Computed values

Li4GdUO6 (C2) by HSE06 hybrid DFT => calculated lowest direct bandgap 3.93 eV
C17H21N (P-1) by HSE06 hybrid DFT => calculated lowest direct bandgap 4.87 eV, calculated energy gap including spin-orbit interaction 4.84 eV
Na3US4 (P2/c) by HSE06 hybrid DFT => calculated lowest direct bandgap 2.56 eV
Ba4TiAs4 (P-43n) by HSE06 hybrid DFT => calculated lowest direct bandgap 1.62 eV, calculated energy gap including spin-orbit interaction 1.57 eV
NaZn2(SO3)2(OH)·H2O (P-1) by HSE06 hybrid DFT => calculated lowest direct bandgap 6.24 eV, calculated energy gap including spin-orbit interaction 6.22 eV
Rb4AsH (C2/c) by HSE06 hybrid DFT => calculated lowest direct bandgap 1.02 eV, calculated energy gap including spin-orbit interaction 0.88 eV
CuSbAsO6 (C2/c) by r²SCAN+U => calculated lowest direct bandgap 1.97 eV, calculated energy gap including spin-orbit interaction 1.94 eV
RbTaTeO6 (P-31c) by HSE06 hybrid DFT => calculated lowest direct bandgap 4.08 eV, calculated energy gap including spin-orbit interaction 4.04 eV, calculated Eg^dir (with SOC) 4.07 eV